Simulation summary

Formula	Space group	Method	Result
SrMnF4	Cmcm	r2SCAN+U	conduction-band effective mass along b 0.57 m0; me* along c 0.63 m0; me*[100] 0.65 m0
Mg2MnN3	Cmc21	r2SCAN meta-GGA	CBM effective mass 1.80 m0
TiAu4In	Pmmm	r2SCAN meta-GGA	reflectivity at 450 nm 58 %; reflectivity at 550 nm 54 %; reflectivity at 633 nm 57 %; reflectivity at 650 nm 58 %
C16H15ClN2O2S	P-1	r2SCAN+rVV10	minimum C–Cl interatomic distance 1.73 angstrom; minimum C–S interatomic distance 1.74 angstrom